Calculated properties

With r2SCAN, we obtain for YScIrAg (space group F4̄3m) an Y 4d orbital occupancy per atom of 2.3, a normalized first moment of the occupied Y 4d projected density of states about EF of -2.61 eV, a Sc 3d orbital occupancy per atom of 1.8, a normalized first moment of the occupied Sc 3d projected density of states about EF of -2.18 eV, an Ir 5d orbital occupancy per atom of 8.1 and a normalized first moment of the occupied Ir 5d projected density of states about EF of -2.61 eV.
With r2SCAN, we obtain for Y₂ZnRhO₆ (space group P2₁/c) an O 2p orbital occupancy per atom of 5.0 and an occupied O 2p band centre relative to the VBM of -3.25 eV.
With r2SCAN, we obtain for CaMgPdGe₂ (space group I4̄m2) a Pd 4d orbital occupancy per atom of 9.4, a normalized first moment of the occupied Pd 4d projected density of states about EF of -3.10 eV, a Ge 4s orbital occupancy per atom of 1.5, a normalized first moment of the occupied Ge 4s projected density of states about EF of -8.71 eV, a Ge 4p orbital occupancy per atom of 3.6 and a normalized first moment of the occupied Ge 4p projected density of states about EF of -2.60 eV.
Calculations on GdFeGeO₅ (space group Pbam) with r²SCAN+U yield a Ge 4s orbital occupancy per atom of 0.6, an occupied Ge 4s band centre relative to the VBM of -8.22 eV, a Ge 4p orbital occupancy per atom of 0.9, an occupied Ge 4p band centre relative to the VBM of -5.19 eV, an O 2p orbital occupancy per atom of 5.0 and an occupied O 2p band centre relative to the VBM of -3.24 eV.
Calculations on MnCuGa (space group P6̄2m) with r2SCAN yield a Ga 4p orbital occupancy per atom of 2.8 and a normalized first moment of the occupied Ga 4p projected density of states about EF of -3.75 eV.
Calculations on La₂Rh₂Ir₃B₄ (space group Fmmm) with r2SCAN yield a La 5d orbital occupancy per atom of 2.0, a normalized first moment of the occupied La 5d projected density of states about EF of -3.51 eV, a La 4f orbital occupancy per atom of 0.2, a normalized first moment of the occupied La 4f projected density of states about EF of -2.60 eV, a Rh 4d orbital occupancy per atom of 8.1 and a normalized first moment of the occupied Rh 4d projected density of states about EF of -3.45 eV.
With r2SCAN, we obtain for K4Zn2SnGe (space group Amm2) a K 3p orbital occupancy per atom of 6.0, an occupied K 3p band centre relative to the VBM of -15.35 eV, a Zn 3d orbital occupancy per atom of 10, an occupied Zn 3d band centre relative to the VBM of -7.19 eV, a Sn 5s orbital occupancy per atom of 1.7 and an occupied Sn 5s band centre relative to the VBM of -6.62 eV.
With r²SCAN+rVV10, we obtain for C14H16Cl2N2O6 (space group P-1) a N 2p orbital occupancy per atom of 3.6, an occupied N 2p band centre relative to the VBM of -5.37 eV, a Cl 3p orbital occupancy per atom of 5.0 and an occupied Cl 3p band centre relative to the VBM of -3.33 eV.